Computed values

crystal & symmetry & system & functional & remark & surface energy [J/m²] \\
\hline
Sc2WC2N & P63/mmc & (10-12) surface & r2SCAN & - & 2.06 \\
Mg1 S3 Te1 & R3c & (10-17) slab & r²SCAN+rVV10 & - & 0.40 \\
F2 O1 S1 & Pmn2_1 & (011) slab & r²SCAN+rVV10 & may be polar & 0.25 \\
Cd1 Mg30 O32 Zn1 & P4/mmm & (001) slab & r2SCAN & - & 0.99 \\